DFT results

crystal; system; theory; remark; total in-plane IR intensity per cell (both components added) [km/mol]
(101) surface of α-cristobalite SiO2 with 4.9 Q³ silanols/nm²; band of the O-H stretch of hydrogen-bonded OH bonded to Si (one mode per cell) at the reacting site after the step O-MoOCl3* + H2O → O-MoOCl2(OH)* + HCl (earlier: MoOCl4 binds at O-H and loses Cl as HCl), cell covering 1.6 square nanometres; GGA-PBEsol; "not checked against measurements; the product may have lower forms; rough, from few k-points"; 1200